Computed values

We ran r2SCAN on HSE06 geometries on a pair made of substitutional Be and a C interstitial (Be_C–C_i) in cubic diamond (carbon) (charge -1, spin 1/2, about C1 symmetry, nucleus: C with 3 C at 1.25 to 1.45 Å and 1 Be at 1.82 Å, part of the defect, 1.25 Å from the atom with the most spin) (remark: this charge is never the stable one; in a test radical the isotropic part was over 25% off the all-electron value) and found that its A_iso(¹³C) is -33.4 MHz and its ¹³C anisotropic hyperfine parameter b (A∥ = a + 2b) is -6.78 MHz.
When B on C's site next to P on Si's site in 3C-SiC (F-43m) (3C polytype, charge +1, spin 1/2, about Cs symmetry, nucleus: C with 4 Si at 1.88 to 1.91 Å, 3.07 Å from the atom with the most spin, mean of 2 alike) is calculated with PBEsol on HSE06 geometries (remark: probably depends on the cell's size), the A_iso(¹³C) is 9.79 MHz, the ¹³C anisotropic hyperfine parameter b (A∥ = a + 2b) is 7.27 MHz and the integrated spin magnetization in the atom's Voronoi volume is 0.069 electrons.
We ran PBEsol on HSE06 geometries on a pair made of a substitutional C impurity at the O site and a substitutional La impurity at the Hf site (C_O–La_Hf) in HfO2 (hafnium dioxide) (Pca21) (charge 0, spin 1/2, on the O site with 4 Hf at a mean 2.18 Å, about C1 symmetry, nucleus: C with 1 O at 1.41 Å, 3 Hf at 2.14 to 2.57 Å and 1 La at 2.58 Å, part of the defect and with the most spin) (remark: the electron may be partly the host's own) and found that its A_iso(¹³C) is 29.6 MHz, its ¹³C anisotropic hyperfine parameter b (A∥ = a + 2b) is 49.7 MHz and its integrated spin magnetization in the atom's Voronoi volume is 0.538 electrons.
When a pair made of a substitutional C impurity at the P site and a substitutional Cd impurity at the In site (C_P–Cd_In) in InP (indium(III) phosphide) (charge -1, spin 1/2, about C3v symmetry, nucleus: C with 3 In at 2.23 Å, part of the defect and with the most spin) is calculated with DFT-HSE06, the A_iso(¹³C) is 74.6 MHz, the ¹³C anisotropic hyperfine parameter b (A∥ = a + 2b) is 52.7 MHz, the integrated spin magnetization in the atom's Voronoi volume is 0.696 electrons, the PAW-sphere s spin population of the atom is 0.022 electrons and the net p-electron spin within the atom's projector augmented-wave sphere is 0.313 electrons.
When a pair made of a substitutional B impurity at the Al site and a substitutional C impurity at the N site (B_Al–C_N) in AlN (aluminum nitride) (charge +2, spin 1/2, about Cs symmetry, nucleus: C with 1 N at 1.53 Å, 1 B at 1.54 Å and 2 Al at 2.33 Å, part of the defect and with the most spin) is calculated with r2SCAN on HSE06 geometries (remark: in a test radical the isotropic part was over 25% off the all-electron value), the A_iso(¹³C) is 129 MHz and the ¹³C anisotropic hyperfine parameter b (A∥ = a + 2b) is 61.8 MHz.